Simulation summary

Calculations on NaPtPO4 [I4/mcm] with WC (remark: doubtful) yield a hole conductivity effective mass (directional harmonic mean) of 4.746 m_0.

Calculations on Au2AlGaS4 [I-4] with PBEsol yield a hole conductivity effective mass (directional harmonic mean) of 0.194 m_0.

With PBEsol, we obtain for Mg2In2Br5Cl [#139] a hole conductivity effective mass (directional harmonic mean) of 0.632 m_0, a shear modulus (VRH average) of 16.85 GPa, a polycrystalline Young's modulus (Hill) of 42.97 GPa, a Γ-point frequency of the computational cell's topmost phonon branch of 299.1 cm⁻¹, a polycrystalline Poisson's ratio ν (Hill average) of 0.275 and a longitudinal sound velocity v_l (polycrystalline) of 3.564 km/s.

Calculations on Zn3WN4 [#121] with r2SCAN (remark: doubtful) yield a hole conductivity effective mass (directional harmonic mean) of 0.857 m_0.